Calculated properties

Formula & Space group & System & Functional & Remark & E$_{f}$ [eV] \\
\hline
TiTaSi$_{4}$ & Amm2, No. 38 & neutral Ti antisite on the Ta site, 30-site supercell, all Δμ = 0 relative to the elemental phases & MACE-MPA-0 (machine-learned potential) & - & -0.6 \\
Na$_{2}$Li$_{2}$Ba$_{3}$SrH$_{12}$ & P$\bar{4}$m2, No. 115 & neutral Li antisite on the Na site, 40-site supercell, all Δμ = 0 relative to the elemental phases & PBE+D3 & doubtful: it includes the strain energy of another functional's geometry & -0.8 \\